Simulation summary

Within DFT (r2SCAN), uranium niobium boride (UNbB4) (space group P6/mmm) is found to have a mean Bader basin volume (U) of 16.8 Å³, a mean Bader basin volume (Nb) of 11.4 Å³ and a mean Bader basin volume (B) of 8.2 Å³.